Calculations on amorphous GeAsTeSe (atomic ratio Ge:As:Te:Se = 13:8:72:7) with r2SCAN+rVV10 (remark: a learned potential made the glass) yield a volumetric mass density of 5.380 g/cm^3, an E of 18.204 GPa, an average coordination number Z of 2.430, an average distance between bonded atoms of 2.682 Å and a per-atom formation energy of 0.071 eV per atom. With r2SCAN+rVV10, we obtain for amorphous Si–Y–O–N (34.3 at.% Si, 5.6 at.% Y, 26.5 at.% O and 33.7 at.% N) (remark: a learned potential made the glass) a volumetric mass density of 3.201 g/cm^3, an E of 159.411 GPa, an average cation coordination number of 4.332, an average distance between bonded atoms of 1.842 Å and a per-atom formation energy of -1.943 eV per atom. With r2SCAN+rVV10, we obtain for amorphous InTe (atomic ratio In:Te = 11:89) (remark: a learned potential made the glass) a volumetric mass density of 5.726 g/cm^3, an E of 19.561 GPa, an average coordination number Z of 2.618, an average distance between bonded atoms of 2.866 Å and a per-atom formation energy of 0.008 eV per atom. Calculations on amorphous Si–Zr–O–N (28.1 at.% Si, 9.4 at.% Zr, 37.5 at.% O and 25 at.% N) with r2SCAN+rVV10 (remark: a learned potential made the glass) yield a density d of 3.41 g/cm^3. Calculations on amorphous Sn–Zn–Ge–O (19.1 at.% Sn, 10.3 at.% Zn, 7.4 at.% Ge and 63.2 at.% O) with r2SCAN+rVV10 (remark: a learned potential made the glass) yield a volumetric mass density of 5.956 g/cm^3, an E of 108.566 GPa, an average cation coordination number of 5.228, an average distance between bonded atoms of 2.006 Å and a per-atom formation energy of -1.707 eV per atom. Calculations on amorphous Ga–In–Sn–O (22 at.% Ga, 13.3 at.% In, 3.9 at.% Sn and 60.8 at.% O) with r2SCAN+rVV10 (remark: a learned potential made the glass) yield a volumetric mass density of 6.066 g/cm^3, an E of 117.251 GPa, an average cation coordination number of 5.147, an average distance between bonded atoms of 2.016 Å and a per-atom formation energy of -1.904 eV per atom. Calculations on amorphous Si–Y–O–N (34.5 at.% Si, 6.1 at.% Y, 22 at.% O and 37.4 at.% N) with r2SCAN+rVV10 (remark: a learned potential made the glass) yield a volumetric mass density of 3.253 g/cm^3, an E of 171.013 GPa, an average cation coordination number of 4.325, an average distance between bonded atoms of 1.852 Å and a per-atom formation energy of -1.855 eV per atom. Calculations on amorphous AsTeS (atomic ratio As:Te:S = 40:25:35) with r2SCAN+rVV10 (remark: a learned potential made the glass) yield a volumetric mass density of 4.169 g/cm^3, an E of 16.624 GPa, an average coordination number Z of 2.416, an average distance between bonded atoms of 2.439 Å and a per-atom formation energy of 0.010 eV per atom. With r2SCAN+rVV10, we obtain for amorphous Hf–Si–Al–O (18.3 at.% Hf, 12.2 at.% Si, 3.4 at.% Al and 66.1 at.% O) (remark: a learned potential made the glass) a volumetric mass density of 6.234 g/cm^3, an E of 114.722 GPa, an average cation coordination number of 5.202, an average distance between bonded atoms of 1.939 Å and a per-atom formation energy of -3.364 eV per atom. With a learned potential, we obtain for amorphous Si–Al–Mg–O (21.5 at.% Si, 8.5 at.% Al, 7.1 at.% Mg and 62.9 at.% O) a volumetric mass density of 2.461 g/cm^3, a total atomic number density of 73.638 atoms/nm³ and an average cation coordination number of 4.184. Calculations on amorphous Zn–W–Ga–O (33.1 at.% Zn, 6 at.% W, 3.9 at.% Ga and 57 at.% O) with r2SCAN+rVV10 (remark: a learned potential made the glass) yield a density d of 5.96 g/cm^3. Calculations on amorphous Hf–Al–Nb–O (18.6 at.% Hf, 13.7 at.% Al, 2.8 at.% Nb and 64.9 at.% O) with r2SCAN+rVV10 (remark: a learned potential made the glass) yield a density d of 6.97 g/cm^3. With r²SCAN, we obtain for amorphous TiAlP (atomic ratio Ti:Al:P = 65:17:18) (remark: a learned potential made the glass) a volumetric mass density of 4.295 g/cm^3, an average coordination number Z of 11.833, an average distance between bonded atoms of 2.829 Å and a per-atom formation energy of -0.576 eV per atom. With r2SCAN+rVV10, we obtain for amorphous In79Zn21 oxide (remark: a learned potential made the glass) a volumetric mass density of 6.768 g/cm^3, an E of 117.357 GPa, an average cation coordination number of 5.391, an average distance between bonded atoms of 2.140 Å and a per-atom formation energy of -1.744 eV per atom. Calculations on amorphous SbTe (atomic ratio Sb:Te = 39:61) with r2SCAN+rVV10 (remark: a learned potential made the glass) yield a density d of 5.85 g/cm^3. With r2SCAN+rVV10, we obtain for amorphous Ta–Al–Hf–O (17.6 at.% Ta, 9.6 at.% Al, 4.8 at.% Hf and 68 at.% O) (remark: a learned potential made the glass) a volumetric mass density of 7.054 g/cm^3, an E of 122.780 GPa, an average cation coordination number of 5.503, an average distance between bonded atoms of 1.957 Å and a per-atom formation energy of -3.180 eV per atom. Calculations on amorphous FeCoSiP (atomic ratio Fe:Co:Si:P = 48:22:19:11) with r²SCAN (remark: a learned potential made the glass) yield a density d of 7.01 g/cm^3. Calculations on amorphous Al–Sn–In–Ga–O (13.2 at.% Al, 11.7 at.% Sn, 7.5 at.% In, 5.3 at.% Ga and 62.3 at.% O) with r2SCAN+rVV10 (remark: a learned potential made the glass) yield a density d of 5.37 g/cm^3. Calculations on amorphous AsTeSe (atomic ratio As:Te:Se = 32:42:26) with r2SCAN+rVV10 (remark: a learned potential made the glass) yield a density d of 5.09 g/cm^3. With r²SCAN, we obtain for amorphous ZrTi (atomic ratio Zr:Ti = 56:44) (remark: a learned potential made the glass) a volumetric mass density of 5.788 g/cm^3, an average coordination number Z of 12.04, an average distance between bonded atoms of 3.066 Å and a per-atom formation energy of 0.139 eV per atom. With r2SCAN+rVV10, we obtain for amorphous Sn–In–Zn–Ga–O (16.9 at.% Sn, 8.8 at.% In, 8.4 at.% Zn, 4.2 at.% Ga and 61.7 at.% O) (remark: a learned potential made the glass) a volumetric mass density of 6.534 g/cm^3, an E of 130.062 GPa, an average cation coordination number of 5.442, an average distance between bonded atoms of 2.069 Å and a per-atom formation energy of -1.772 eV per atom. Calculations on amorphous CoMoGaB (atomic ratio Co:Mo:Ga:B = 75:8:5:12) with r²SCAN (remark: a learned potential made the glass; some cells are partly ordered) yield a density d of 8.72 g/cm^3. Calculations on amorphous Al–Hf–Zr–Y–O–N (26.5 at.% Al, 6.3 at.% Hf, 6.3 at.% Zr, 2.9 at.% Y, 34.7 at.% O and 23.2 at.% N) with r2SCAN+rVV10 (remark: a learned potential made the glass) yield a density d of 4.93 g/cm^3. With r²SCAN, we obtain for amorphous Co67B33 (remark: a learned potential made the glass) a density d of 7.94 g/cm^3. With r2SCAN+rVV10, we obtain for amorphous La42Ta31Ge27 oxide (remark: a learned potential made the glass) a density d of 6.41 g/cm^3. Calculations on amorphous Zr–Al–La–Ti–O (13.1 at.% Zr, 9.5 at.% Al, 9.5 at.% La, 4.4 at.% Ti and 63.5 at.% O) with r2SCAN+rVV10 (remark: a learned potential made the glass) yield a density d of 5.04 g/cm^3. With r2SCAN+rVV10, we obtain for amorphous GeAsTeSe (atomic ratio Ge:As:Te:Se = 22:14:11:53) (remark: a learned potential made the glass) a density d of 4.42 g/cm^3. With r2SCAN+rVV10, we obtain for amorphous B–Ge–Si–O (12.8 at.% B, 12.1 at.% Ge, 10.6 at.% Si and 64.5 at.% O) (remark: a learned potential made the glass) a density d of 2.65 g/cm^3. Calculations on amorphous Si–Y–O (25.2 at.% Si, 9.8 at.% Y and 65 at.% O) with r2SCAN+rVV10 (remark: a learned potential made the glass) yield a volumetric mass density of 3.170 g/cm^3, an E of 80.458 GPa, an average cation coordination number of 4.681, an average distance between bonded atoms of 1.891 Å and a per-atom formation energy of -3.204 eV per atom. Calculations on amorphous Sn–Zn–O (25.4 at.% Sn, 11.9 at.% Zn and 62.7 at.% O) with r2SCAN+rVV10 (remark: a learned potential made the glass) yield a density d of 6.30 g/cm^3. Calculations on amorphous Bi–Ta–O (19 at.% Bi, 15 at.% Ta and 66 at.% O) with r2SCAN+rVV10 (remark: a learned potential made the glass) yield a density d of 8.31 g/cm^3. With r2SCAN+rVV10, we obtain for amorphous In55Zn24Zr21 oxide (remark: a learned potential made the glass) a density d of 6.23 g/cm^3.